Re in P6_3/mmc, freestanding 4.02 nm (0001) film, 18-monolayer film, J ∥ [1-100], 300 K | DFT (r2SCAN) (remark: not checked against measurements; a lower magnetic state may have been missed) | ballistic electrical conductance per unit width with a rigid -0.2 eV shift of the Fermi level 62.5 G₀/nm | ballistic electrical conductance per unit width with a rigid -0.1 eV shift of the Fermi level 56.1 G₀/nm | ballistic electrical conductance per unit width with a rigid +0.1 eV shift of the Fermi level 49.9 G₀/nm | ballistic electrical conductance per unit width with a rigid +0.2 eV shift of the Fermi level 50.5 G₀/nm